First-principles data

formula, space group, theory, remark, largest atom-resolved magnetic moment [μB], magnetic polarization J [T], energy change from FM to the most stable non-FM ordering [meV per magnetic atom]
Ca2Mn(OH)6, "P2_1/c, no. 14", r2SCAN+U, the magnetic order is undecided, 4.19, 0.43, -1